Simulation summary

According to r2SCAN, orthorhombic Zr4Ni3Rh (Pmm2) has a calculated energy band gap of 0.00 eV.
At the r²SCAN+rVV10 level, orthorhombic Sc3CuSi2 (Pnma) shows a modulus of elasticity in shear of 63 GPa and a Young's modulus of 155 GPa.
At the r²SCAN+rVV10 level, the (0 0 1) face of tetragonal Bi2O2Te (I4/mmm) (remark: may be polar) shows a γ_surf of 1.17 J m⁻².
At the r2SCAN level, NbVC2 (R-3m) shows an α_sol (flat surface) of 42 %, a light transmittance τ_v of a layer of thickness 200 nm under daylight illumination of 0.00 %, a LSPR quality factor −ε′/ε″ (λ = 555 nm) of 0.00, a R at 555 nm of 47 % and a reflectance contrast between polarisations at 555 nm of 6 points.
According to r2SCAN, alpha-Ga4GeO8 (C2/m) has a modulus of elasticity in shear of 82 GPa and a Young's modulus of 214 GPa.
According to G₀W₀@r²SCAN, cobaltite (CoAsS) has a calculated lowest direct QP bandgap (G0W0, before subtracting the exciton binding energy) of 1.66 eV.
At the the bands' velocities (r²SCAN, with PBEsol's spin-orbit correction) level, tetragonal HfCuCd2 (I4/mmm) shows a Drude plasma energy at the r2SCAN level, with any correction for the spin-orbit interaction of 4.31 eV.
According to Boltzmann equation in r²SCAN, tetragonal NdVO4 (I4_1/amd) has a fraction of the phonon thermal conductivity carried by interband tunneling at 300 K (r2SCAN BTE) of 3.00 %, a κ_ph anisotropy ratio (max/min, 300 K, r2SCAN-BTE) of 1.32, a lattice thermal conductivity along the least conductive direction at 300 K (BTE, r2SCAN) of 8.33 W/(m K), a mean phonon Γ/ω at 300 K (r2SCAN BTE) of 1.90 % and a r2SCAN direction-averaged lattice thermal conductivity κ_L at 300 K of 9.2 W/(m K).
At the HSE06 level, monoclinic YScO2(O2) (Cm) shows a calculated energy band gap of 5.45 eV.
At the LDA level, HfCrSi (Pnma) shows an atomic volume of 14.4 Å³/atom.
At the r2SCAN level, Ta4NbGe3 (I4/mcm) shows a magnetic moment per atom of 0.00 μ_B/atom.
At the HSE06 level, monoclinic Sn2O(PO4)2 (C2/m) shows a lattice thermal conductivity along the most conductive direction at 300 K from the Boltzmann transport equation with HSE06 of 5.18 W/(m K).
At the Boltzmann equation in the hybrid HSE06, with Zr's mass set to 43 level, rhombohedral Sr4ZrO6 (R-3c) (temperature: 300, mass of: Zr, mass: 43.0) shows an average κ_L at 300 K (HSE06 BTE, one element's mass modified) of 2.61 W/(m K), a κ_L along the highest-κ_L direction with one element's mass modified (BTE, HSE06, 300 K) of 3.66 W/(m K), a lattice thermal conductivity along the least conductive direction at 300 K (BTE, HSE06, atomic mass of one element changed) of 2.08 W/(m K), a ratio of maximum to minimum directional lattice thermal conductivity at 300 K from the Boltzmann transport equation with HSE06 and a modified atomic mass for one element of 1.76, a directionally averaged lattice thermal conductivity of the isotopically pure crystal at 300 K from the Boltzmann transport equation using HSE06, with an altered atomic mass for one element of 2.61 W/(m K) and a mean relative phonon linewidth at 300 K (BTE, HSE06, one element's mass changed) of 3.12 %.
At the HSE06 level, stannite-type Cu2CdSiTe4 shows a calculated minimum direct band gap of 1.33 eV.
At the r²SCAN+rVV10 level, La3InTe6 (P-1) (remark: without LO-TO splitting) shows a highest optical phonon frequency at Γ of 182 1/cm.
According to PBEsol, the (112) surface of TiNi6Ga (P4/mmm) (no spin) has a vacuum work function of 4.95 eV.